DFT results

Q: What does r2SCAN give for CuGa (#62)?
A: The ε2 at 0.5 eV excluding the intraband (Drude) term is 49, the ε2 at 0.75 eV excluding the intraband (Drude) term is 50, the ε2 at 1 eV excluding the intraband (Drude) term is 41, the ε2 at 1.25 eV excluding the intraband (Drude) term is 36, the ε2 at 1.5 eV excluding the intraband (Drude) term is 32 and the ε2 at 2 eV excluding the intraband (Drude) term is 38.

Q: What does r2SCAN give for Fe3Co (P4/mmm)?
A: The ε2 at 0.5 eV excluding the intraband (Drude) term is 29, the ε2 at 0.75 eV excluding the intraband (Drude) term is 29, the ε2 at 1 eV excluding the intraband (Drude) term is 21, the ε2 at 1.25 eV excluding the intraband (Drude) term is 24, the ε2 at 1.5 eV excluding the intraband (Drude) term is 22 and the ε2 at 2 eV excluding the intraband (Drude) term is 18.

Task: estimate the r2SCAN result for Sc2ZrCo (#62).
Answer: ε2 at 3 eV excluding the intraband (Drude) term 17 and ε2 at 5 eV excluding the intraband (Drude) term 6.3

Q: What does r2SCAN+rVV10 give for AgPd2Te6 (C2/m)?
A: The ε2 at 0.5 eV excluding the intraband (Drude) term is 91, the ε2 at 0.75 eV excluding the intraband (Drude) term is 51, the ε2 at 1 eV excluding the intraband (Drude) term is 32, the ε2 at 1.25 eV excluding the intraband (Drude) term is 23, the ε2 at 1.5 eV excluding the intraband (Drude) term is 21 and the ε2 at 2 eV excluding the intraband (Drude) term is 16.

Task: estimate the r2SCAN result for MgGa4Al3 (#51).
Answer: ε2 at 3 eV excluding the intraband (Drude) term 5.3 and ε2 at 5 eV excluding the intraband (Drude) term 1.1

Task: estimate the r2SCAN result for Pt5AlSb (#123).
Answer: ε2 at 0.5 eV excluding the intraband (Drude) term 38, ε2 at 0.75 eV excluding the intraband (Drude) term 41, ε2 at 1 eV excluding the intraband (Drude) term 40, ε2 at 1.25 eV excluding the intraband (Drude) term 45, ε2 at 1.5 eV excluding the intraband (Drude) term 65 and ε2 at 2 eV excluding the intraband (Drude) term 36

Task: estimate the r2SCAN result for La3Ni2Zn2 (C2/m).
Answer: ε2 at 3 eV excluding the intraband (Drude) term 10 and ε2 at 5 eV excluding the intraband (Drude) term 5.1

Q: What does r2SCAN give for YAu8In2 (#12)?
A: The ε2 at 0.5 eV excluding the intraband (Drude) term is 120, the ε2 at 0.75 eV excluding the intraband (Drude) term is 83, the ε2 at 1 eV excluding the intraband (Drude) term is 57, the ε2 at 1.25 eV excluding the intraband (Drude) term is 42, the ε2 at 1.5 eV excluding the intraband (Drude) term is 34 and the ε2 at 2 eV excluding the intraband (Drude) term is 17.

Q: What does r2SCAN give for ThIr5 (#191)?
A: The ε2 at 3 eV excluding the intraband (Drude) term is 16 and the ε2 at 5 eV excluding the intraband (Drude) term is 10.

Task: estimate the r2SCAN result for Ti4WRu5 (#123).
Answer: ε2 at 3 eV excluding the intraband (Drude) term 30 and ε2 at 5 eV excluding the intraband (Drude) term 15

Task: estimate the r2SCAN result for ScZr5Al2 (#55).
Answer: ε2 at 0.5 eV excluding the intraband (Drude) term 87, ε2 at 0.75 eV excluding the intraband (Drude) term 70, ε2 at 1 eV excluding the intraband (Drude) term 49, ε2 at 1.25 eV excluding the intraband (Drude) term 38, ε2 at 1.5 eV excluding the intraband (Drude) term 31 and ε2 at 2 eV excluding the intraband (Drude) term 23

Task: estimate the r2SCAN result for LaZrRh (#129).
Answer: ε2 at 3 eV excluding the intraband (Drude) term 15 and ε2 at 5 eV excluding the intraband (Drude) term 9.3

Task: estimate the r2SCAN result for Ca2RhP (#38).
Answer: ε2 at 0.5 eV excluding the intraband (Drude) term 10, ε2 at 0.75 eV excluding the intraband (Drude) term 5.9, ε2 at 1 eV excluding the intraband (Drude) term 6.2, ε2 at 1.25 eV excluding the intraband (Drude) term 10, ε2 at 1.5 eV excluding the intraband (Drude) term 12 and ε2 at 2 eV excluding the intraband (Drude) term 15

Task: estimate the r2SCAN result for Sr2Au4Ga3Sb (#115).
Answer: ε2 at 0.5 eV excluding the intraband (Drude) term 67, ε2 at 0.75 eV excluding the intraband (Drude) term 38, ε2 at 1 eV excluding the intraband (Drude) term 34, ε2 at 1.25 eV excluding the intraband (Drude) term 30, ε2 at 1.5 eV excluding the intraband (Drude) term 21 and ε2 at 2 eV excluding the intraband (Drude) term 17

Task: estimate the r2SCAN result for NbNi5 (#216).
Answer: ε2 at 0.5 eV excluding the intraband (Drude) term 80, ε2 at 0.75 eV excluding the intraband (Drude) term 104, ε2 at 1 eV excluding the intraband (Drude) term 80, ε2 at 1.25 eV excluding the intraband (Drude) term 56, ε2 at 1.5 eV excluding the intraband (Drude) term 47 and ε2 at 2 eV excluding the intraband (Drude) term 23

Task: estimate the r2SCAN result for NbRh2Pd (#123).
Answer: ε2 at 0.5 eV excluding the intraband (Drude) term 21, ε2 at 0.75 eV excluding the intraband (Drude) term 38, ε2 at 1 eV excluding the intraband (Drude) term 35, ε2 at 1.25 eV excluding the intraband (Drude) term 38, ε2 at 1.5 eV excluding the intraband (Drude) term 43 and ε2 at 2 eV excluding the intraband (Drude) term 42

Task: estimate the r2SCAN result for La5Al4 (C2/m).
Answer: ε2 at 0.5 eV excluding the intraband (Drude) term 77, ε2 at 0.75 eV excluding the intraband (Drude) term 54, ε2 at 1 eV excluding the intraband (Drude) term 41, ε2 at 1.25 eV excluding the intraband (Drude) term 36, ε2 at 1.5 eV excluding the intraband (Drude) term 32 and ε2 at 2 eV excluding the intraband (Drude) term 22

Task: estimate the r2SCAN result for MgAg2Ga2 (#166).
Answer: ε2 at 3 eV excluding the intraband (Drude) term 10 and ε2 at 5 eV excluding the intraband (Drude) term 2.7

Task: estimate the r2SCAN result for Ba2PdPaO6 (P4/mmm).
Answer: ε2 at 0.5 eV excluding the intraband (Drude) term 0.83, ε2 at 0.75 eV excluding the intraband (Drude) term 4.1, ε2 at 1 eV excluding the intraband (Drude) term 4.2, ε2 at 1.25 eV excluding the intraband (Drude) term 3.5, ε2 at 1.5 eV excluding the intraband (Drude) term 2.5 and ε2 at 2 eV excluding the intraband (Drude) term 0.85

Task: estimate the r2SCAN result for BaCa2Au4 (Immm).
Answer: ε2 at 3 eV excluding the intraband (Drude) term 6.4 and ε2 at 5 eV excluding the intraband (Drude) term 5.2

Task: estimate the r2SCAN result for Sr3Pd7Sb2 (#10).
Answer: ε2 at 0.5 eV excluding the intraband (Drude) term 46, ε2 at 0.75 eV excluding the intraband (Drude) term 33, ε2 at 1 eV excluding the intraband (Drude) term 24, ε2 at 1.25 eV excluding the intraband (Drude) term 23, ε2 at 1.5 eV excluding the intraband (Drude) term 16 and ε2 at 2 eV excluding the intraband (Drude) term 14

Q: What does r2SCAN give for NbCr2Ni9 (#123)?
A: The ε2 at 0.5 eV excluding the intraband (Drude) term is 90, the ε2 at 0.75 eV excluding the intraband (Drude) term is 62, the ε2 at 1 eV excluding the intraband (Drude) term is 46, the ε2 at 1.25 eV excluding the intraband (Drude) term is 38, the ε2 at 1.5 eV excluding the intraband (Drude) term is 41 and the ε2 at 2 eV excluding the intraband (Drude) term is 40.

Q: What does r2SCAN give for BaSrAuGa (#38)?
A: The ε2 at 3 eV excluding the intraband (Drude) term is 5.6 and the ε2 at 5 eV excluding the intraband (Drude) term is 5.4.

Q: What does r2SCAN give for YPd15In4 (P4/mmm)?
A: The ε2 at 3 eV excluding the intraband (Drude) term is 12 and the ε2 at 5 eV excluding the intraband (Drude) term is 6.3.